DFT results

Compound & Symmetry & Case & Method & Remark & Result \\
\hline
HgAsP & R3m, No. 160 & - & SevenNet-0 (machine-learned potential) & doubtful: it relaxed to a cell whose proportions differ from the given one's by over 8% & lowest q = 0 optical phonon frequency ν$_{opt}$ (minus sign if imaginary) 10.03 cm⁻¹ \\
PtS & P4$_{2}$/mmc, No. 131 & +0.75% biaxial strain in the (001) plane & r²SCAN & - & lowest q = 0 optical phonon frequency ν$_{opt}$ (minus sign if imaginary) 107.7 cm⁻¹ \\
NaLaHf$_{2}$O$_{6}$ & R3, No. 146 & - & SevenNet-0+D3(BJ) (machine-learned potential) & - & lowest q = 0 optical phonon frequency ν$_{opt}$ (minus sign if imaginary) 31.32 cm⁻¹ \\
Rb$_{2}$UO$_{4}$ & Cmmm, No. 65 & - & GGA-PBEsol & - & lowest q = 0 optical phonon frequency ν$_{opt}$ (minus sign if imaginary) 47.56 cm⁻¹; one-third of the trace of the high-frequency dielectric tensor 2.946; static refractive index n(0) averaged over directions 1.716 \\
TiMn$_{2}$Ga & P4/mmm, No. 123 & - & MACE-MPA-0 (machine-learned potential) & - & lowest q = 0 optical phonon frequency ν$_{opt}$ (minus sign if imaginary) 154.8 cm⁻¹ \\
Cd$_{2}$Hg$_{3}$S$_{2}$Te$_{3}$ & Imm2, No. 44 & - & PET-OMat-S (machine-learned potential) & - & lowest q = 0 optical phonon frequency ν$_{opt}$ (minus sign if imaginary) -61.98 cm⁻¹ \\
Pb$_{2}$AlBiO$_{6}$ & I4/m, No. 87 & - & SevenNet-0 (machine-learned potential) & - & lowest q = 0 optical phonon frequency ν$_{opt}$ (minus sign if imaginary) -81.29 cm⁻¹ \\
BeAl$_{2}$SiN$_{4}$ & I$\bar{4}$2m, No. 121 & - & GGA-PBEsol & - & lowest q = 0 optical phonon frequency ν$_{opt}$ (minus sign if imaginary) 368.0 cm⁻¹; one-third of the trace of the high-frequency dielectric tensor 4.621; static refractive index n(0) averaged over directions 2.150; birefringence (n$_{e}$ − n$_{o}$) 0.000 \\
HfFeH & Pmma, No. 51 & - & rVV10 & - & lowest q = 0 optical phonon frequency ν$_{opt}$ (minus sign if imaginary) 98.26 cm⁻¹ \\
LaAg$_{2}$GeSb & P4/nmm, No. 129 & - & GGA-PBEsol & - & lowest q = 0 optical phonon frequency ν$_{opt}$ (minus sign if imaginary) -60.28 cm⁻¹ \\
EuCa$_{6}$ & R$\bar{3}$, No. 148 & - & PET-OMat-S (machine-learned potential) & - & lowest q = 0 optical phonon frequency ν$_{opt}$ (minus sign if imaginary) 32.62 cm⁻¹ \\
Cd$_{5}$OSe$_{4}$ & I$\bar{4}$m2, No. 119 & - & MACE-MPA-0 (machine-learned potential) & - & lowest q = 0 optical phonon frequency ν$_{opt}$ (minus sign if imaginary) 28.10 cm⁻¹ \\
LaHfPO$_{6}$ & P312, No. 149 & - & GGA-PBEsol & - & lowest q = 0 optical phonon frequency ν$_{opt}$ (minus sign if imaginary) 84.06 cm⁻¹; one-third of the trace of the high-frequency dielectric tensor 4.087; static refractive index n(0) averaged over directions 2.022; birefringence (n$_{e}$ − n$_{o}$) -0.097 \\
Ta$_{5}$MoSi$_{4}$ & P4/m, No. 83 & - & PET-OMat-S (machine-learned potential) & - & lowest q = 0 optical phonon frequency ν$_{opt}$ (minus sign if imaginary) 89.50 cm⁻¹ \\
WSi$_{4}$C$_{5}$ & R3m, No. 160 & - & GFN1-xTB (tight binding) & - & lowest q = 0 optical phonon frequency ν$_{opt}$ (minus sign if imaginary) 72.92 cm⁻¹ \\
Au7In2Ga2 & C2/m & - & PET-OMAD-S (machine-learned potential) & - & lowest q = 0 optical phonon frequency ν$_{opt}$ (minus sign if imaginary) 22.24 cm⁻¹ \\
C$_{10}$F$_{4}$N$_{4}$S$_{4}$ & P2$_{1}$/c, No. 14 & on the lattice of C10H4N4S4 & rVV10 & - & lowest q = 0 optical phonon frequency ν$_{opt}$ (minus sign if imaginary) 38.76 cm⁻¹ \\
SrSbAsO$_{6}$ & P312, No. 149 & - & GGA-PBEsol & - & lowest q = 0 optical phonon frequency ν$_{opt}$ (minus sign if imaginary) 126.5 cm⁻¹; one-third of the trace of the high-frequency dielectric tensor 3.525; absorption edge at α = 10 μm⁻¹ 4.161 eV; reflectance R at λ = 589 nm 11.19 %; refractive index at a wavelength of 589 nm 2.005; k (589 nm) 0.000 \\
PtPd2Ni6 & C2/m & - & MACE-MPA-0 (machine-learned potential) & - & lowest q = 0 optical phonon frequency ν$_{opt}$ (minus sign if imaginary) 85.32 cm⁻¹ \\
Sc$_{6}$Al$_{2}$O & Fm$\bar{3}$m, No. 225 & - & GGA-PBEsol & - & lowest q = 0 optical phonon frequency ν$_{opt}$ (minus sign if imaginary) 105.8 cm⁻¹ \\
Hf4FeCuP2 & Pm & - & PET-OMat-S (machine-learned potential) & - & lowest q = 0 optical phonon frequency ν$_{opt}$ (minus sign if imaginary) 93.47 cm⁻¹ \\
ZrW2C2 & Immm & - & HSE & - & lowest q = 0 optical phonon frequency ν$_{opt}$ (minus sign if imaginary) 141.7 cm⁻¹ \\
LaMo$_{2}$SiGeC & P4mm, No. 99 & - & GGA-PBEsol & - & lowest q = 0 optical phonon frequency ν$_{opt}$ (minus sign if imaginary) 125.7 cm⁻¹ \\
SnPt$_{2}$SeS$_{2}$ & C2/m, No. 12 & - & PET-OMat-S (machine-learned potential) & - & lowest q = 0 optical phonon frequency ν$_{opt}$ (minus sign if imaginary) 63.54 cm⁻¹ \\